DFT results

zinc-blende ZnS [F-43m] was studied in TPSS (remark: doubtful: it includes the strain energy of another functional's geometry), where its formation enthalpy equals -0.79 eV/atom. Experiment gives it a formation enthalpy of -206 kJ/mol, or -1.068 eV/atom (zincblende, 298.15 K).

trigonal MnPtNi [P3m1] was studied in PET-OMat-S (machine-learned potential) (remark: not the ground state), where its formation enthalpy equals -0.08 eV/atom.

hexagonal TaMo3Te8 [P-6m2] was studied in rev-vdW-DF2, where its formation enthalpy equals -0.26 eV/atom.

monoclinic Al5Co2MnPtCu [Pm] was studied in DFT (PBEsol), where its formation enthalpy equals -0.53 eV/atom.

Within DFT (PBE), trigonal YSc3Al2N6 [P3m1] (ordered P3m1 structure with 8% unlike-atom pairs) is found to have a formation enthalpy of -1.54 eV/atom.

HgZn2Se3 [Immm] was studied in DFT (PBEsol), where its formation enthalpy equals -0.29 eV/atom.

monoclinic SiC3O8 [C2] was studied in DFT (PBEsol), where its formation enthalpy equals -1.41 eV/atom.

monoclinic Ge2Sc2Se2Te3 [Cm] was studied in DFT (PBEsol), where its formation enthalpy equals -0.80 eV/atom.

monoclinic GaSbSTe2 [Pm] was studied in MACE-MPA-0 (machine-learned potential), where its formation enthalpy equals -0.24 eV/atom.

LaIr5 [P6/mmm] was studied in vdW-DF-C09, where its formation enthalpy equals -0.22 eV/atom.

ZrTiSi2 [Pmn21] was studied in PET-OMAD-S (machine-learned potential), where its formation enthalpy equals -0.93 eV/atom.

Within DFT (PBE), tetragonal NbWO5 [I4mm] (remark: doubtful: it includes the strain energy of another functional's geometry) is found to have a formation enthalpy of -2.26 eV/atom.

trigonal Al3As2Sb [P3m1] was studied in DFT (PBE), where its formation enthalpy equals -0.35 eV/atom.

Si3GeO8 [Pmm2] was studied in DFT (r2SCAN) (remark: doubtful: it includes the strain energy of another functional's geometry), where its formation enthalpy equals -2.58 eV/atom.

Within DFT (PBE), orthorhombic CdB4Ge [Pmmm] is found to have a formation enthalpy of 0.55 eV/atom.

trigonal RuCo [P3m1] was studied in MACE-MPA-0 (machine-learned potential), where its formation enthalpy equals 0.13 eV/atom.

monoclinic Pb4HgS4Se [Cm] was studied in WC (remark: doubtful: it includes the strain energy of another functional's geometry), where its formation enthalpy equals -0.45 eV/atom.

Within PET-OMAD-S+D3(BJ) (machine-learned potential), tetragonal Mg2SnSiN4 [I-4] is found to have a formation enthalpy of -0.94 eV/atom.

cubic HfNbFe4 [F-43m] was studied in LAK (remark: doubtful: it includes the strain energy of another functional's geometry), where its formation enthalpy equals 0.02 eV/atom.

monoclinic Zr3TiSnAl3 [Pm] was studied in r2SCAN+D3(BJ), where its formation enthalpy equals -0.46 eV/atom.

monoclinic Sc7AlN8 [C2/m] was studied in DFT (PBEsol), where its formation enthalpy equals -1.96 eV/atom.

Within r2SCAN+rVV10, TiSnAs2Te2 [Imm2] (remark: doubtful: it includes the strain energy of another functional's geometry) is found to have a formation enthalpy of -0.27 eV/atom.

cubic potassium calcium trichloride was studied in LAK, where its formation enthalpy equals -2.57 eV/atom. As measured, KCaCl3 (orthorhombic, Pnma) has a formation enthalpy of -1244.3 kJ/mol (298 K).

rhombohedral Pb4Sn3Se7 [R-3m] (ordered R-3m structure with 14% unlike-atom pairs) was studied in MACE-MPA-0 (machine-learned potential), where its formation enthalpy equals -0.51 eV/atom.